Calculated properties

| Crystal | Functional | Remark | Result |
|---|---|---|---|
| Al0.65Si0.13Hf0.12Sr0.1O1.58 glass | r2SCAN+rVV10 | a learned potential made the glass | density 4.030 g cm⁻³; Young's modulus 120 GPa; average cation CN 4.80; bond length (mean) 1.950 Å; energy of formation from the elements -3.27 eV atom⁻¹ |
| Se0.49Ge0.23Te0.2Sb0.08 glass | r²SCAN | a learned potential made the glass | DC dielectric constant 14.3 |
| amorphous Fe72B14W14 | r²SCAN | a learned potential made the glass | density 9.656 g cm⁻³; mean coordination 12.3; bond length (mean) 2.549 Å; energy of formation from the elements 0.157 eV atom⁻¹ |
| Te0.397As0.27S0.223Ge0.06Ga0.05 glass | r2SCAN+D3 | a learned potential made the glass | form. energy -0.0425 eV atom⁻¹ |
| Se0.59In0.2Ge0.13Sb0.08 glass | r2SCAN+rVV10 | a learned potential made the glass | density 5.152 g cm⁻³; Young's modulus 27.1 GPa; mean coordination 3.19; bond length (mean) 2.608 Å; energy of formation from the elements -0.379 eV atom⁻¹ |
| amorphous Si75La11Ba8K6 oxide | r2SCAN+rVV10 | a learned potential made the glass | density 3.176 g cm⁻³; Young's modulus 56.9 GPa; average cation CN 4.76; bond length (mean) 2.033 Å; energy of formation from the elements -3.08 eV atom⁻¹ |
| Al0.74Ti0.13Ta0.07Zr0.06O1.66 glass | r2SCAN+rVV10 | a learned potential made the glass | density 4.004 g cm⁻³; Young's modulus 146 GPa; average cation CN 4.95; bond length (mean) 1.870 Å; energy of formation from the elements -3.24 eV atom⁻¹ |
| Ge0.48Se0.45S0.07 glass | r²SCAN | a learned potential made the glass | DC dielectric constant 22.8 |
| Al0.52Zr0.41Ta0.07O1.78 glass | r²SCAN | a learned potential made the glass | DC dielectric constant 15.9 |
| As0.36Sb0.33Te0.31 glass | r2SCAN with HSE06's shift | a learned potential made the glass | n(1550 nm) 5.263 |
| silicon-hydrogen glass (68 at.% Si and 32 at.% H, 2.124 g/cm3) | r2SCAN with HSE06's shift | a learned potential made the glass; this method failed a lab check: refractive index | n(633 nm) 3.552 |
| As0.37Sb0.29Se0.28S0.06 glass | r2SCAN with HSE06's shift | a learned potential made the glass | n(1550 nm) 3.980 |